DFT results

## O vacancy with 2 F added, near the interface between amorphous HfO2 and the amorphous SiO2 beneath it (model 2), 1.0 Å into the a-HfO2 from interface 1
DFT-HSE06 results
remark: one site in one model; not checked against measurements
binding energy (positive if bound) relative to 2 separate atoms of interstitial F 6.0 Å into the amorphous HfO2 (Fermi level at the CBM of amorphous HfO2): -0.81 eV